Computed values

O bound to the C vacancy in cubic ZrC (Fm-3m, No. 225) was studied in RPBE on rescaled r2SCAN geometries (remark: not checked against measurements), where its log10 of the vacancies per host atom needed to trap half of the O (100 °C) equals -54.6, its log10 of the vacancies per host atom needed to trap half of the O (400 °C) equals -29.7 and its log10 of the vacancies per host atom needed to trap half of the O (800 °C) equals -18.2.
O bound to the Ti vacancy in cubic TiC (Fm-3m, No. 225) was studied in DFT-r2SCAN (remark: not checked against measurements; the lone vacancy reconstructs, with host C displaced off the lattice sites), where its log10 of the vacancies per host atom needed to trap half of the O (100 °C) equals -53.3, its log10 of the vacancies per host atom needed to trap half of the O (400 °C) equals -29.4 and its log10 of the vacancies per host atom needed to trap half of the O (800 °C) equals -18.3.
Within RPBE on rescaled r2SCAN geometries, O bound to the B vacancy in hexagonal NbB2 (P6/mmm, No. 191) (remark: not checked against measurements; the real crystal is probably full of vacancies, unlike this ideal one) is found to have a log10 of the vacancies per host atom needed to trap half of the O (100 °C) of -15.4, a log10 of the vacancies per host atom needed to trap half of the O (400 °C) of -9.0 and a log10 of the vacancies per host atom needed to trap half of the O (800 °C) of -6.0.